cubic AlMo$_{3}$ in Pm$\bar{3}$n, Cr$_{3}$Si-type, uniaxial tension along [110], other stress components relaxed by r2SCAN => length of the most stretched Mo–Al bond at 0% tensile strain 2.765 Å, length of the most stretched Mo–Al bond at 1% tensile strain 2.786 Å, length of the most stretched Mo–Al bond at 2.5% tensile strain 2.818 Å, length of the most stretched Mo–Al bond at 5% tensile strain 2.872 Å, length of the most stretched Mo–Al bond at 7.5% tensile strain 2.926 Å, length of the most stretched Mo–Al bond at 10% tensile strain 2.980 Å